Computed values

We ran PBEsol on the V2ZnN (10-10) surface (P6_3/mmc, No. 194) (12.4 Å film) and found that its work function is 4.12 eV. We ran SOGGA on the RuP3 (001) surface (P-1, No. 2) (18.1 Å film) and found that its work function is 5.08 eV. We ran BLYP on the V3Ni2 (110) surface (I4/mmm, No. 139) (7.0 Å film) and found that its work function is 3.50 eV. When the (010) surface of La2RhSn4 (Amm2) (9.2 Å film) is calculated with r2SCAN, the work function is 3.53 eV. When the BaIr8P4 (110) surface (I4/m, No. 87) (14.6 Å film) is calculated with r2SCAN, the work function is 5.19 eV. We ran r2SCAN on the VSn2 (101) surface (I4/mcm, No. 140) (10.3 Å film) and found that its work function is 4.37 eV. We ran PBEsol on a (001) film of WAl (about 12 Å thick ({100} on the underlying cubic axes), with Pt for the outermost Al) and found that its work function is 5.18 eV. We ran LDA on the Ti4CuSi4 (010) surface (C2/m, No. 12) (7.2 Å film) and found that its work function is 4.06 eV. We ran SG4 on the BaPtZn3 (100) surface (I4mm, No. 107) (8.8 Å film) (remark: doubtful: the cells may differ in a second way, such as a distortion that only some of them made, so their differences needn't come from the stated change) and found that its work function is 2.43 eV. When the (10-10) surface of La3AuAl3Si2 (P-62m) (12.5 Å film) is calculated with PBEsol, the work function is 2.45 eV. We ran r2SCAN on the (10-10) surface of Ti2GaC MAX phase (P63/mmc) (7.9 Å film) and found that its work function is 3.94 eV. We ran HSE06 on the Sc3Au2CuZn3 (10-10) surface (P-62m, No. 189) (12.2 Å film) and found that its work function is 3.58 eV. When the Cu6Al (11-20) surface (R-3m, No. 166) (6.5 Å film) is calculated with r2SCAN, the work function is 4.36 eV. We ran LDA on the YMnNiGe2 (100) surface (I-4m2, No. 119) (8.0 Å film) and found that its work function is 4.32 eV. When the Mg4In2N (110) surface (I4_1/amd, No. 141) (4.6 Å film) is calculated with PBEsol, the work function is 3.69 eV. When a sheet of SbSe2 (R-3m) (1 layer) is calculated with r²SCAN+D3(BJ), the work function is 5.39 eV.